Simulation summary

When tetragonal PtIr3Mg2Ge4 (P-4m2, No. 115) is calculated with r2SCAN, the ħω_p is 4.01 eV, the rms Fermi velocity ⟨v_F²⟩^(1/2) is 5.16 ×10⁵ m/s, the ρ·λ is 16.8 ×10⁻¹⁶ Ω m², the lowest Drude plasma frequency is 2.95 eV, the max. plasma freq. is 4.44 eV and the resistivity–mean free path product along the best axis is 13.5 ×10⁻¹⁶ Ω m².
When monoclinic Pd3Ni8Fe (Pm, No. 6) is calculated with r2SCAN, the ħω_p is 4.87 eV, the rms Fermi velocity ⟨v_F²⟩^(1/2) is 3.50 ×10⁵ m/s, the ρ·λ is 10.7 ×10⁻¹⁶ Ω m², the lowest Drude plasma frequency is 4.09 eV, the max. plasma freq. is 5.98 eV and the resistivity–mean free path product along the best axis is 5.86 ×10⁻¹⁶ Ω m².
When tetragonal GaCu2CaS4 (I-42m, No. 121) is calculated with r2SCAN, the ħω_p is 1.67 eV, the rms Fermi velocity ⟨v_F²⟩^(1/2) is 2.54 ×10⁵ m/s, the ρ·λ is 46.7 ×10⁻¹⁶ Ω m², the lowest Drude plasma frequency is 0.63 eV, the max. plasma freq. is 2.00 eV and the resistivity–mean free path product along the best axis is 33.0 ×10⁻¹⁶ Ω m².
We ran r2SCAN on orthorhombic AlInCa (Pnma, No. 62) and found that its ħω_p is 3.32 eV, its rms Fermi velocity ⟨v_F²⟩^(1/2) is 5.82 ×10⁵ m/s, its ρ·λ is 27.7 ×10⁻¹⁶ Ω m², its lowest Drude plasma frequency is 2.58 eV, its max. plasma freq. is 3.67 eV and its resistivity–mean free path product along the best axis is 23.6 ×10⁻¹⁶ Ω m².
When triclinic Pt7Sr2O18 (P-1, No. 2) is calculated with r2SCAN, the ħω_p is 0.28 eV, the rms Fermi velocity ⟨v_F²⟩^(1/2) is 0.57 ×10⁵ m/s, the ρ·λ is 389 ×10⁻¹⁶ Ω m², the lowest Drude plasma frequency is 0.20 eV, the max. plasma freq. is 0.37 eV and the resistivity–mean free path product along the best axis is 248 ×10⁻¹⁶ Ω m².
We ran r2SCAN on La8Al (I4/mmm) and found that its ħω_p is 3.35 eV, its rms Fermi velocity ⟨v_F²⟩^(1/2) is 3.47 ×10⁵ m/s, its ρ·λ is 15.9 ×10⁻¹⁶ Ω m², its lowest Drude plasma frequency is 3.07 eV, its max. plasma freq. is 3.85 eV and its resistivity–mean free path product along the best axis is 12.0 ×10⁻¹⁶ Ω m².
We ran r2SCAN on tetragonal InYGe2 (P4/mmm, No. 123) and found that its ħω_p is 7.82 eV, its rms Fermi velocity ⟨v_F²⟩^(1/2) is 10.8 ×10⁵ m/s, its ρ·λ is 9.30 ×10⁻¹⁶ Ω m², its lowest Drude plasma frequency is 7.27 eV, its max. plasma freq. is 8.08 eV and its resistivity–mean free path product along the best axis is 8.66 ×10⁻¹⁶ Ω m².
We ran r2SCAN on triclinic Sn3Ga2Mg4 (P-1, No. 2) and found that its ħω_p is 7.01 eV, its rms Fermi velocity ⟨v_F²⟩^(1/2) is 11.1 ×10⁵ m/s, its ρ·λ is 11.8 ×10⁻¹⁶ Ω m², its lowest Drude plasma frequency is 5.87 eV, its max. plasma freq. is 7.68 eV and its resistivity–mean free path product along the best axis is 9.97 ×10⁻¹⁶ Ω m².
We ran r2SCAN on tetragonal SnAg2Sr5 (I4/mcm, No. 140) and found that its ħω_p is 1.73 eV, its rms Fermi velocity ⟨v_F²⟩^(1/2) is 2.90 ×10⁵ m/s, its ρ·λ is 51.7 ×10⁻¹⁶ Ω m², its lowest Drude plasma frequency is 1.71 eV, its max. plasma freq. is 1.76 eV and its resistivity–mean free path product along the best axis is 51.4 ×10⁻¹⁶ Ω m².
When tetragonal Ti3ScSb2 (I4mm, No. 107) is calculated with r2SCAN, the ħω_p is 2.34 eV, the rms Fermi velocity ⟨v_F²⟩^(1/2) is 2.67 ×10⁵ m/s, the ρ·λ is 26.7 ×10⁻¹⁶ Ω m², the lowest Drude plasma frequency is 1.98 eV, the max. plasma freq. is 2.49 eV and the resistivity–mean free path product along the best axis is 24.9 ×10⁻¹⁶ Ω m².
We ran r2SCAN on orthorhombic SnAg3 (Pmm2, No. 25) and found that its ħω_p is 7.32 eV, its rms Fermi velocity ⟨v_F²⟩^(1/2) is 11.3 ×10⁵ m/s, its ρ·λ is 11.0 ×10⁻¹⁶ Ω m², its lowest Drude plasma frequency is 6.98 eV, its max. plasma freq. is 7.72 eV and its resistivity–mean free path product along the best axis is 9.86 ×10⁻¹⁶ Ω m².
We ran r2SCAN on monoclinic Zn3Cu7Ca2 (P2/m, No. 10) and found that its ħω_p is 6.40 eV, its rms Fermi velocity ⟨v_F²⟩^(1/2) is 7.48 ×10⁵ m/s, its ρ·λ is 10.0 ×10⁻¹⁶ Ω m², its lowest Drude plasma frequency is 5.20 eV, its max. plasma freq. is 7.94 eV and its resistivity–mean free path product along the best axis is 6.77 ×10⁻¹⁶ Ω m².
We ran r2SCAN on orthorhombic Ga2CoGd (Cmmm, No. 65) and found that its ħω_p is 1.74 eV, its rms Fermi velocity ⟨v_F²⟩^(1/2) is 1.92 ×10⁵ m/s, its ρ·λ is 35.2 ×10⁻¹⁶ Ω m², its lowest Drude plasma frequency is 1.11 eV, its max. plasma freq. is 2.38 eV and its resistivity–mean free path product along the best axis is 20.7 ×10⁻¹⁶ Ω m².
When Ti9NbAl2 (P4/mmm) is calculated with r2SCAN, the ħω_p is 2.42 eV, the rms Fermi velocity ⟨v_F²⟩^(1/2) is 1.82 ×10⁵ m/s, the ρ·λ is 16.9 ×10⁻¹⁶ Ω m², the lowest Drude plasma frequency is 2.32 eV, the max. plasma freq. is 2.46 eV and the resistivity–mean free path product along the best axis is 16.4 ×10⁻¹⁶ Ω m².
We ran r2SCAN on hexagonal Mo4Zr9B (P63/mmc, No. 194) and found that its ħω_p is 1.88 eV, its rms Fermi velocity ⟨v_F²⟩^(1/2) is 1.97 ×10⁵ m/s, its ρ·λ is 29.8 ×10⁻¹⁶ Ω m², its lowest Drude plasma frequency is 1.67 eV, its max. plasma freq. is 2.24 eV and its resistivity–mean free path product along the best axis is 21.5 ×10⁻¹⁶ Ω m².
We ran r2SCAN on tetragonal InRhTi2 (P4/mmm, No. 123) and found that its ħω_p is 3.14 eV, its rms Fermi velocity ⟨v_F²⟩^(1/2) is 2.51 ×10⁵ m/s, its ρ·λ is 13.9 ×10⁻¹⁶ Ω m², its lowest Drude plasma frequency is 2.58 eV, its max. plasma freq. is 3.39 eV and its resistivity–mean free path product along the best axis is 11.6 ×10⁻¹⁶ Ω m².
When tetragonal InZrHf (I4mm, No. 107) is calculated with r2SCAN, the ħω_p is 3.77 eV, the rms Fermi velocity ⟨v_F²⟩^(1/2) is 5.26 ×10⁵ m/s, the ρ·λ is 19.1 ×10⁻¹⁶ Ω m², the lowest Drude plasma frequency is 1.56 eV, the max. plasma freq. is 4.48 eV and the resistivity–mean free path product along the best axis is 13.5 ×10⁻¹⁶ Ω m².
When monoclinic Al3Ni7La2 (P2/m, No. 10) is calculated with r2SCAN, the ħω_p is 3.57 eV, the rms Fermi velocity ⟨v_F²⟩^(1/2) is 3.36 ×10⁵ m/s, the ρ·λ is 13.9 ×10⁻¹⁶ Ω m², the lowest Drude plasma frequency is 3.23 eV, the max. plasma freq. is 3.81 eV and the resistivity–mean free path product along the best axis is 12.5 ×10⁻¹⁶ Ω m².
We ran r2SCAN on tetragonal NbSrO3 (I4/mcm, No. 140) and found that its ħω_p is 4.76 eV, its rms Fermi velocity ⟨v_F²⟩^(1/2) is 6.80 ×10⁵ m/s, its ρ·λ is 14.8 ×10⁻¹⁶ Ω m², its lowest Drude plasma frequency is 4.71 eV, its max. plasma freq. is 4.84 eV and its resistivity–mean free path product along the best axis is 14.5 ×10⁻¹⁶ Ω m².
We ran r2SCAN on rhombohedral WV4 (R-3m, No. 166) and found that its ħω_p is 5.40 eV, its rms Fermi velocity ⟨v_F²⟩^(1/2) is 3.52 ×10⁵ m/s, its ρ·λ is 6.67 ×10⁻¹⁶ Ω m², its lowest Drude plasma frequency is 4.75 eV, its max. plasma freq. is 5.70 eV and its resistivity–mean free path product along the best axis is 5.80 ×10⁻¹⁶ Ω m².
We ran r2SCAN on Zn2Sn (Imm2) and found that its ħω_p is 6.59 eV, its rms Fermi velocity ⟨v_F²⟩^(1/2) is 11.1 ×10⁵ m/s, its ρ·λ is 13.3 ×10⁻¹⁶ Ω m², its lowest Drude plasma frequency is 6.10 eV, its max. plasma freq. is 7.18 eV and its resistivity–mean free path product along the best axis is 11.7 ×10⁻¹⁶ Ω m².
We ran r2SCAN on tetragonal Zn2AuAg (P4/mmm, No. 123) and found that its ħω_p is 9.14 eV, its rms Fermi velocity ⟨v_F²⟩^(1/2) is 14.7 ×10⁵ m/s, its ρ·λ is 8.81 ×10⁻¹⁶ Ω m², its lowest Drude plasma frequency is 8.86 eV, its max. plasma freq. is 9.28 eV and its resistivity–mean free path product along the best axis is 8.48 ×10⁻¹⁶ Ω m².
When monoclinic Bi2Ag2BaO6 (C2/m, No. 12) is calculated with r2SCAN, the ħω_p is 0.64 eV, the rms Fermi velocity ⟨v_F²⟩^(1/2) is 2.95 ×10⁵ m/s, the ρ·λ is 369 ×10⁻¹⁶ Ω m², the lowest Drude plasma frequency is 0.28 eV, the max. plasma freq. is 0.87 eV and the resistivity–mean free path product along the best axis is 210 ×10⁻¹⁶ Ω m².
When orthorhombic Al5InY6 (Immm, No. 71) is calculated with r2SCAN, the ħω_p is 3.54 eV, the rms Fermi velocity ⟨v_F²⟩^(1/2) is 5.75 ×10⁵ m/s, the ρ·λ is 25.1 ×10⁻¹⁶ Ω m², the lowest Drude plasma frequency is 3.40 eV, the max. plasma freq. is 3.62 eV and the resistivity–mean free path product along the best axis is 24.1 ×10⁻¹⁶ Ω m².